When Te$_\text{I}$ in trigonal Ge$_{3}$I$_{4}$Br$_{2}$ in P$\bar{3}$m1, No. 164 is calculated with the study of a defect (r2SCAN+rVV10, against HSE06's band edges, with one trapped carrier's self-interaction removed), the defect's formation energy in mid-gap, under the growth that favours it is 0.10 eV. When trigonal NaAgGa$_{2}$O$_{4}$ in P$\bar{3}$m1, No. 164 is calculated with DFT-HSE06, the volume is 11.1 Å³ per atom. When the (0001) surface of Pb6Zr15N10 in P-3m1 is calculated with DFT-r2SCAN (remark: on (0001), next to Pb), the barrier to splitting gaseous H2O in r2SCAN is 1.87 eV, the barrier to splitting adsorbed H2O in r2SCAN is 1.98 eV, the transition-state energy for splitting H2O in r2SCAN is 1.87 eV and the energy of H2O's fragments side by side in r2SCAN is 1.57 eV. When orthorhombic Cs$_{3}$RbPtTe(001) surface in Pmn2$_{1}$, No. 31 is calculated with r2SCAN+rVV10, the surface energy is 0.28 J/m². We ran r2SCAN+U+rVV10 on orthorhombic CuVO$_{4}$ in Imma, No. 74 and found that its net moment is 0.00 μB per atom. When trigonal Pt$_{5}$Te$_{8}$ in P$\bar{3}$m1, No. 164 is calculated with r2SCAN+rVV10, the density is 10.23 g/cm³, the energy above competing phases is 96 meV/atom, the cohesive energy is 4.22 eV/atom and the states at Fermi level is 0.51 per eV per atom. When orthorhombic LaSc$_{2}$O$_{4}$ in Cmcm, No. 63 is calculated with DFT-r2SCAN, the density is 5.46 g/cm³, the energy above competing phases is 71 meV/atom, the cohesive energy is 6.92 eV/atom and the states at Fermi level is 0.20 per eV per atom. When rhombohedral LaCuO$_{3}$ in R$\bar{3}$c, No. 167 is calculated with DFT-r2SCAN, the shear modulus is 68 GPa and the Young's modulus is 180 GPa. We ran r2SCAN+rVV10 on Ag2CdSnPo4 in #121 and found that its net moment is 0.00 μB per atom. When Tl2TiO5 in Pnma (gap: HSE06, wavelength: 589, thickness: 500) is calculated with r2SCAN with independent particles and HSE06's gap, at long wavelengths, the long-wave refractive index by independent particles is 2.38 and the long-wave birefringence by independent particles is 0.054. We ran DFT-r2SCAN on orthorhombic Fe$_{9}$Zn in Cmmm, No. 65 (remark: the magnetic order is undecided) and found that its net moment is 0.00 μB per atom. When tetragonal TlLu$_{3}$V$_{4}$O$_{16}$ in P$\bar{4}$m2, No. 115 is calculated with DFT-HSE06, the calculated band gap with spin-orbit coupling is 3.70 eV.